anatase HfO2 by DFT-PBEsol (remark: doubtful: it includes the strain energy of another functional's geometry) → relative energy E_rel (reference: Pca21 structure) 25.91 meV atom⁻¹
rutile-type ZrO2 by PW91 (remark: doubtful: it includes the strain energy of another functional's geometry) → relative energy E_rel (reference: Pca21 structure) 23.95 meV atom⁻¹
ZrSe2 in P21/c, no. 14 by PET-OMat-S+D3(BJ) (machine-learned potential) → relative energy E_rel (reference: Pca21 structure) -31.47 meV atom⁻¹